Relaxed structures from a DFT study of the aqueous cleavage of the Ti-O bond of Ti(OSiH3)2(OH)-OSiH3 (a cluster model of a silicate of Ti) by H3PO4; 3 further explicit waters

They can include metastable forms and fragments. Learned potentials proposed many of the starting structures.

The reactants' complex (19 H, 11 O, 1 P, 3 Si and 1 Ti atoms, singlet), relaxed in B3LYP-D4 in a continuum of water:
35
pbc="F F F"
O -1.049 0.81 -0.409
Ti -0.357 -1.1 0.367
O 0.57 -2.483 1.11
Si 1.663 -2.899 2.265
O -1.806 -1.026 1.462
Si -3.351 -1.059 2.008
O -1.092 -1.913 -1.088
Si -2.291 -1.778 -2.208
O 2.42 1.61 0.348
P 1.932 2.808 -0.422
O 0.691 2.645 -1.253
O 3.173 3.264 -1.325
O 1.632 4.036 0.562
O 0.866 0.635 -3.153
O 0.671 0.212 1.782
O 1.333 -0.595 -0.821
H -1.675 1.268 0.172
H 1.136 -2.579 3.616
H 1.913 -4.36 2.176
H 2.94 -2.174 2.053
H -3.35 -1.136 3.49
H -4.062 0.175 1.585
H -4.057 -2.243 1.456
H -3.521 -1.24 -1.575
H -2.573 -3.121 -2.771
H -1.869 -0.87 -3.304
H -0.395 1.503 -0.712
H 2.347 4.233 1.191
H 2.985 4.008 -1.923
H 0.764 1.464 -2.631
H -0.012 0.46 -3.526
H 1.338 0.831 1.372
H 0.061 0.767 2.292
H 1.901 0.122 -0.443
H 1.121 -0.275 -1.743

The products' complex (19 H, 11 O, 1 P, 3 Si and 1 Ti atoms, singlet), relaxed in B3LYP-D4 in a continuum of water:
35
pbc="F F F"
O -0.104 0.32 2.549
Ti 0.384 0.027 0.807
O 1.132 1.691 0.51
Si 2.567 2.51 0.379
O 1.833 -0.99 0.508
Si 3.193 -1.914 0.389
O -1.172 -2.888 -1.419
Si 0.181 -3.025 -2.372
O -2.81 -0.823 -1.951
P -2.392 0.272 -1.035
O -3.316 0.311 0.235
O -0.923 0.15 -0.546
O -2.482 1.675 -1.755
O -2.425 1.979 2.009
O -0.729 -1.97 1.124
O -1.15 3.295 -0.129
H -0.403 -0.407 3.121
H 2.993 2.987 1.717
H 3.607 1.613 -0.183
H 2.363 3.672 -0.519
H 3.64 -1.945 -1.024
H 2.888 -3.292 0.846
H 4.258 -1.331 1.239
H 0.737 -1.689 -2.699
H -0.131 -3.741 -3.635
H 1.163 -3.804 -1.586
H -1.841 -2.196 -1.679
H -3.012 0.96 0.965
H -2.01 2.395 -1.234
H -1.66 1.492 2.38
H -2.019 2.626 1.392
H -0.901 -2.398 0.248
H -0.232 -2.62 1.644
H -0.934 4.22 -0.321
H -0.295 2.837 0.028

An intermediate (19 H, 11 O, 1 P, 3 Si and 1 Ti atoms, singlet), relaxed in B3LYP-D4 in a continuum of water:
35
pbc="F F F"
O 1.264 -1.517 -0.907
Ti 0.017 -0.42 0.528
O -0.827 0.767 1.639
Si -1.47 2.28 1.572
O -1.445 -1.45 -0.02
Si -2 -2.932 0.447
O 0.644 -1.603 1.776
Si 1.586 -2.71 2.534
O -0.162 0.833 -0.976
P 0.222 1.122 -2.433
O -1.1 1.17 -3.286
O 1.226 0.143 -2.965
O 0.723 2.618 -2.53
O 2.148 3.114 -0.337
O -2.828 -0.437 -2.212
O 1.914 0.641 0.815
H 2.16 -1.73 -0.602
H -2.011 2.623 2.912
H -0.429 3.274 1.206
H -2.57 2.338 0.578
H -0.955 -3.967 0.252
H -2.401 -2.911 1.876
H -3.182 -3.271 -0.385
H 0.737 -3.804 3.068
H 2.314 -2.065 3.656
H 2.572 -3.279 1.58
H -1.824 0.554 -2.918
H 1.322 2.874 -1.769
H 1.374 -1.003 -1.758
H 1.68 3.766 0.212
H 3.055 3.449 -0.423
H -2.354 -0.759 -1.408
H -3.608 0.031 -1.877
H 2.201 0.721 1.737
H 2.004 1.542 0.415

An intermediate (19 H, 11 O, 1 P, 3 Si and 1 Ti atoms, singlet), relaxed in B3LYP-D4 in a continuum of water:
35
pbc="F F F"
O 1.956 0.362 -1.273
Ti 0.185 -0.002 -0.812
O -0.002 -1.697 -1.488
Si -0.071 -3.271 -1.025
O -0.639 0.945 -2.145
Si -1.683 1.276 -3.365
O 0.061 1.861 0.292
Si -0.473 3.342 -0.266
O 2.595 -0.6 2.658
P 1.076 -0.302 2.383
O 0.702 1.13 2.652
O 0.374 -1.312 3.37
O 0.746 -0.714 0.942
O 3.939 0.194 0.587
O -2.026 -1.795 2.346
O -1.832 -0.212 0.096
H 2.133 0.961 -2.016
H -0.421 -4.102 -2.205
H 1.244 -3.713 -0.495
H -1.103 -3.466 0.025
H -3.081 1.102 -2.895
H -1.435 0.356 -4.504
H -1.494 2.676 -3.817
H -0.326 4.303 0.852
H -1.893 3.257 -0.672
H 0.361 3.758 -1.413
H -0.568 -1.518 3.095
H 0.286 1.722 1.276
H 3.241 0.29 -0.114
H 4.316 1.08 0.697
H 3.189 -0.272 1.894
H -2.1 -2.719 2.054
H -2.812 -1.632 2.893
H -1.908 -0.784 0.898
H -2.535 -0.503 -0.505

An intermediate (19 H, 11 O, 1 P, 3 Si and 1 Ti atoms, singlet), relaxed in B3LYP-D4 in a continuum of water:
35
pbc="F F F"
O -0.836 -1.986 -1.306
Ti -1.173 -0.262 0.007
O -1.053 1.034 1.269
Si -0.229 1.731 2.511
O -1.22 0.741 -1.51
Si -0.846 0.886 -3.105
O -2.898 -0.778 0.185
Si -4.246 -1.005 1.103
O 3.536 -0.536 -0.146
P 2.224 -1.23 -0.018
O 1.911 -2.068 1.183
O 1.968 -2.198 -1.293
O 1.021 -0.156 -0.158
O 1.655 2.137 -0.952
O -0.642 -1.717 1.497
O 3.98 2.083 0.382
H -1.267 -2.803 -1.009
H 0.849 0.828 2.983
H 0.369 3.009 2.05
H -1.169 2.004 3.626
H 0.427 0.185 -3.404
H -0.708 2.324 -3.441
H -1.931 0.296 -3.929
H -4.325 0.05 2.145
H -4.186 -2.337 1.754
H -5.442 -0.934 0.23
H 0.105 -2.221 -1.465
H 1.29 0.801 -0.507
H 2.302 -1.841 -2.135
H 1.011 2.793 -0.645
H 2.494 2.312 -0.446
H -1.106 -2.565 1.419
H 0.342 -1.939 1.499
H 3.892 1.101 0.292
H 3.901 2.26 1.332

The products' complex (19 H, 11 O, 1 P, 3 Si and 1 Ti atoms, singlet), relaxed in B3LYP-D4 in a continuum of water:
35
pbc="F F F"
O 1.428 -1.274 -1.525
Ti -0.218 0.095 -1.077
O -1.288 -1.357 -0.748
Si -1.586 -2.396 0.494
O -0.461 0.279 -2.876
Si -0.03 0.767 -4.383
O -1.619 1.983 2.019
Si -3.017 1.402 2.705
O 2.548 1.385 1.069
P 1.518 0.529 1.743
O 0.756 1.292 2.895
O 2.168 -0.681 2.53
O 0.479 -0.035 0.771
O 2.564 -2.536 0.645
O 1.471 1.495 -1.343
O -1.314 1.516 -0.535
H 2.142 -0.907 -2.07
H -2.048 -1.663 1.699
H -2.649 -3.341 0.07
H -0.364 -3.169 0.832
H 0.071 2.248 -4.431
H -1.059 0.316 -5.354
H 1.282 0.178 -4.754
H -3.841 0.735 1.669
H -3.778 2.528 3.301
H -2.662 0.44 3.775
H 2.003 -3.309 0.828
H -0.165 1.602 2.618
H 1.868 -1.71 -0.751
H 3.454 -2.895 0.497
H 2.426 -1.422 1.91
H 1.995 1.57 -0.494
H 1.181 2.395 -1.558
H -1.512 1.856 1.023
H -1.741 2.087 -1.192

A reactant or product on its own (9 H, 7 O, 1 P, 2 Si and 1 Ti atoms, singlet), relaxed in B3LYP-D4 in a continuum of water:
20
pbc="F F F"
O -0.658 -0.931 1.979
P 0.769 -1.597 1.754
O 1.488 -1.963 2.987
O 0.532 -2.909 0.887
O 1.475 -0.56 0.849
Ti 1.185 0.825 -0.385
O 2.738 1.669 -0.742
O 0.038 1.976 0.364
Si -1.4 2.421 1.054
O 0.456 0.086 -1.835
Si -0.597 -0.794 -2.76
H -1.245 -1.417 2.584
H 0.041 -2.782 0.056
H 3.333 1.45 -1.479
H -1.279 2.335 2.527
H -1.692 3.818 0.655
H -2.483 1.528 0.578
H 0.043 -1.084 -4.063
H -1.839 -0.012 -2.963
H -0.904 -2.06 -2.049
